We ran PBEsol on the Fe-Al compound Fe7Al12 (P-1) and found that its ρ is 4.77 g/cc, its formation energy with respect to competing phases is 45 meV per atom and its electronic density of states at the Fermi level N(E_F) is 0.61 per eV per atom.
We ran r2SCAN on Rb2CdF4 (rubidium cadmium fluoride) (I4/mmm) and found that its ρ is 4.41 g/cc, its formation energy with respect to competing phases is -2 meV per atom and its atomisation energy per atom is 3.63 eV/atom.
We ran r2SCAN+U+rVV10 on TaO(PO4) (Pnma) (no spin) and found that its ρ is 4.77 g/cc.
We ran r2SCAN+rVV10 on Sc7Pt2Te2 (scandium platinum telluride) (Imm2) and found that its ρ is 6.52 g/cc, its formation energy with respect to competing phases is 2 meV per atom, its atomisation energy per atom is 5.31 eV/atom and its electronic density of states at the Fermi level N(E_F) is 0.74 per eV per atom.
When Ti2NbSi2 (titanium niobium silicide) (P4/mbm) is calculated with r2SCAN, the ρ is 5.30 g/cc, the formation energy with respect to competing phases is 21 meV per atom, the atomisation energy per atom is 5.82 eV/atom and the electronic density of states at the Fermi level N(E_F) is 0.45 per eV per atom.
When Ti3TaN2 (titanium tantalum nitride) (Cmcm) is calculated with r2SCAN, the ρ is 7.76 g/cc, the formation energy with respect to competing phases is 64 meV per atom, the atomisation energy per atom is 6.60 eV/atom and the electronic density of states at the Fermi level N(E_F) is 0.40 per eV per atom.
We ran r2SCAN on ScPd2Si2 (I4/mmm) and found that its ρ is 6.51 g/cc, its formation energy with respect to competing phases is -4 meV per atom, its atomisation energy per atom is 5.15 eV/atom and its electronic density of states at the Fermi level N(E_F) is 0.51 per eV per atom.
When orthorhombic ScRuSi is calculated with r2SCAN, the ρ is 6.04 g/cc, the formation energy with respect to competing phases is 32 meV per atom, the atomisation energy per atom is 5.93 eV/atom and the electronic density of states at the Fermi level N(E_F) is 0.81 per eV per atom.
We ran r2SCAN on Na4RuO4 (sodium ruthenium oxide) (I4/m) and found that its ρ is 3.63 g/cc, its formation energy with respect to competing phases is 45 meV per atom and its atomisation energy per atom is 3.89 eV/atom.
When FeAl6Si2 (iron aluminum silicide) (P-62m) is calculated with r2SCAN, the ρ is 3.33 g/cc, the formation energy with respect to competing phases is 94 meV per atom, the atomisation energy per atom is 3.97 eV/atom and the electronic density of states at the Fermi level N(E_F) is 0.19 per eV per atom.
We ran r2SCAN+rVV10 on Zr2Se3S3 (Pm) and found that its ρ is 4.67 g/cc, its formation energy with respect to competing phases is 50 meV per atom and its atomisation energy per atom is 4.97 eV/atom.
When CuZrTiS4 (copper zirconium titanium sulfide) (Imma) is calculated with PBEsol, the ρ is 4.29 g/cc and the electronic density of states at the Fermi level N(E_F) is 0.52 per eV per atom.